DFT results

## bare Si(001)-2×1 in a supercell containing four dimers, reaction GeH4(g) → GeH3* + H* (dissociative adsorption) at the two atoms of one dimer (bare Si and bare Si), periodic surface cell, 1.18 nm²
transition-state theory on rev-vdW-DF2//r2SCAN+rVV10 results
remark: r2SCAN+rVV10 missed its lab check on barriers
log10 of the rate constant of crossing the barrier in s⁻¹ (from the adsorbed state, 800 °C): 10.6
log10 of the rate constant of crossing the barrier in s⁻¹ (from the adsorbed state, 1000 °C): 10.9

## SiO₂(101) surface (α-cristobalite) bearing 4.9 OH/nm² as single silanols, reaction O-Hf(C5H5)(NMe2)2* + H2O → O-Hf(NMe2)2(OH)* + CpH (co-reactant's ligand exchange; following O-H* + HfCp(NMe2)3 → O-Hf(C5H5)(NMe2)2* + HNMe2; the grafted Hf is bonded to one O of the surface), periodic surface cell, 1.63 nm²
transition-state theory on rev-vdW-DF2//r2SCAN+rVV10 results
remark: r2SCAN+rVV10 missed its lab check on barriers; a higher saddle may lie on the way
log10 of the rate constant of crossing the barrier in s⁻¹ (from the adsorbed state, 300 °C): 5.7
log10 of the rate constant of crossing the barrier in s⁻¹ (from the adsorbed state, 400 °C): 6.8